Crystal & Case & Functional & Remark & Result \\
\hline
α-cristobalite SiO2(101) with a single-silanol surface concentration of 4.9 × 10¹⁴ cm⁻² & reaction O-SiI3* + NH3 → O-SiI2(NH2)* + HI (co-reactant's ligand exchange; following O-H* + SiI4 → O-SiI3* + HI; the grafted Si is bonded to one O of the surface), 1.63 nm² cell & transition-state theory on r²SCAN+rVV10 & this method missed its lab check on barriers & log10 of the rate constant (s⁻¹) for reaction from the adsorbed state at 300 °C 8.8; log10 of the rate constant (s⁻¹) for reaction from the adsorbed state at 400 °C 9.7 \\
Mo(110), with half a layer of O in threefold hollows (2×1) & reaction SiH3(NiPr2) → SiH3* + NiPr2* (dissociative adsorption), 1.12 nm² cell & transition-state theory on rev-vdW-DF2//r²SCAN+rVV10 & r2SCAN+rVV10 missed its lab check on barriers; a barrierless path may exist; a lower path may exist & log10 of the rate constant in s⁻¹ from the adsorbed state at 100 °C -3.8; log10 of the rate constant in s⁻¹ from the adsorbed state at 200 °C -0.3; log10 of the rate constant in s⁻¹ from the adsorbed state at 300 °C 2.0; log10 of the rate constant in s⁻¹ from the adsorbed state at 400 °C 3.6 \\